{"compound": "wurtzite GaN", "space_group": "P63mc", "system": "interstitial W, charge +2, spin 1, about Cs symmetry, nucleus: Ga with 4 N at 1.93 to 2.00 Å, 4.54 Å from the atom with the most spin", "method": "DD-PBE0 on HSE06 geometries", "remark": "the isotropic part lacks core polarization", "isotropic hf interaction constant a of ⁶⁹Ga [MHz]": 45.4, "axial hyperfine coupling constant b of ⁶⁹Ga (with A∥ = a + 2b) [MHz]": 2.79}